## ordered W₀.₈Mo₀.₂S₂ (R3m, no. 160), sulfur-site iodine (I_S) (site 5 of 10), 1 in 30
DFT (LDA) results
theoretical widest gap near the Fermi level: 0.287 eV
theoretical gap between filled and empty levels: 0.000 eV

## PbBrI (Pnma, no. 62), lead-site indium (In_Pb), 1 in 8
PBE0-1/3 results
remark: doubtful
theoretical widest gap near the Fermi level: 2.064 eV

## CsAlCl4 (Pnma)
evGW0@r2SCAN results
theoretical widest gap near the Fermi level: 8.795 eV
theoretical gap between filled and empty levels: 8.795 eV

## ordered Ga₀.₇₅Al₀.₂₅Se (P3m1, no. 156), selenium-site iodine (I_Se) (site 5 of 8), 1 in 24
rVV10 results
theoretical widest gap near the Fermi level: 0.512 eV
theoretical gap between filled and empty levels: 0.000 eV

## Rb₂Ba₃Cu₂Sb₂S₁₀ (C2/m, no. 12), neutral antimony antisite on the sulfur site (Sb_S) (next to 1 Cu and 1 S), 38-atom cell
HSEsol results
remark: doubtful
theoretical widest gap near the Fermi level: 0.759 eV

## ZrGeSeTe₃ (Cmc2₁, no. 36)
DFT-r2SCAN results
theoretical widest gap near the Fermi level: 0.651 eV
theoretical gap between filled and empty levels: 0.651 eV

## TiSi₆C₇ (Imm2, no. 44), carbon-site germanium (Ge_C) (site 4 of 4), 14.3% Ge
DFT-HSE06 results
theoretical widest gap near the Fermi level: 0.475 eV
theoretical gap between filled and empty levels: 0.475 eV

## lithium hexafluoroantimonate (R3̄, no. 148)
DFT-r2SCAN results
theoretical widest gap near the Fermi level: 6.258 eV
theoretical gap between filled and empty levels: 6.258 eV

## KAuCl2 (P63/mmc)
DFT-r2SCAN results
theoretical widest gap near the Fermi level: 3.948 eV
theoretical gap between filled and empty levels: 3.948 eV

## Rb2Ag2SeTe (P-6m2), neutral Rb interstitial, 24-atom cell
DFT-HSE06 results
theoretical widest gap near the Fermi level: 0.483 eV
theoretical gap between filled and empty levels: 0.000 eV

## wadsleyite (magnesium orthosilicate)
BLYP results
theoretical widest gap near the Fermi level: 5.052 eV
theoretical gap between filled and empty levels: 5.052 eV
measured: Mg2SiO4 (forsterite, Pnma): optical gap 7.5 eV (single crystal, onset of absorption, possibly excitonic, band gap may be higher, optical transmission)

## ordered Mg₀.₂Cd₀.₈Te (R3m, no. 160), tellurium-site selenium (Se_Te) (site 5 of 5), 1 in 20
DFT-PBEsol results
theoretical widest gap near the Fermi level: 0.771 eV
theoretical gap between filled and empty levels: 0.771 eV

## double perovskite LiLa₂ReO₆, neutral rhenium-site vacancy (V_Re), 40-atom cell
HSEsol results
theoretical widest gap near the Fermi level: 2.067 eV
theoretical gap between filled and empty levels: 0.223 eV
net spin moment of the cell: 1 μB
largest spin moment on one atom: 0.448 μB

## alpha-Y₂NCl₃, chlorine-site oxygen (O_Cl) (3-fold site), 1 in 12
RS-DDH results
remark: doubtful
theoretical widest gap near the Fermi level: 2.568 eV

## LaFAt₂ (R3m, no. 160)
r2SCAN+D3(BJ) results
theoretical widest gap near the Fermi level: 2.436 eV
theoretical gap between filled and empty levels: 2.436 eV

## Cd₃InGaO₆ (R3m, no. 160)
PBE0 results
theoretical widest gap near the Fermi level: 2.191 eV
theoretical gap between filled and empty levels: 2.191 eV

## Ga2SSe2 (Imm2), neutral Se-on-S antisite, 45-atom cell
DSH results
theoretical widest gap near the Fermi level: 2.719 eV
theoretical gap between filled and empty levels: 2.719 eV

## InGaAlSb₃ (P3m1, no. 156)
DFT-HSE06 results
theoretical widest gap near the Fermi level: 0.483 eV
theoretical gap between filled and empty levels: 0.483 eV

## CuGaW₂O₈ (C2/c, no. 15)
CAM-B3LYP results
theoretical widest gap near the Fermi level: 4.487 eV
theoretical gap between filled and empty levels: 4.487 eV

## CrVO4-type aluminum phosphate
DD-r2SCANH results
theoretical widest gap near the Fermi level: 9.583 eV
theoretical gap between filled and empty levels: 9.583 eV
measured: AlPO4 (phase not stated): optical gap 8.1 eV

## BaP₃ (C2/m, no. 12)
AM05 results
theoretical widest gap near the Fermi level: 0.465 eV
theoretical gap between filled and empty levels: 0.465 eV

## ordered Sc₀.₅In₀.₂₅Al₀.₂₅N (Pmm2, no. 25), nitrogen-site carbon (C_N) (site 1 of 8), 12.5% C
DFT-HSE06 results
theoretical widest gap near the Fermi level: 0.653 eV
theoretical gap between filled and empty levels: 0.000 eV

## Rb₃AuSn₄ (Pmmn, no. 59)
DFT-r2SCAN results
theoretical widest gap near the Fermi level: 0.775 eV
theoretical gap between filled and empty levels: 0.775 eV

## CsLaIn₂I₆ (R3, no. 146)
N12-SX results
theoretical widest gap near the Fermi level: 3.095 eV
theoretical gap between filled and empty levels: 3.095 eV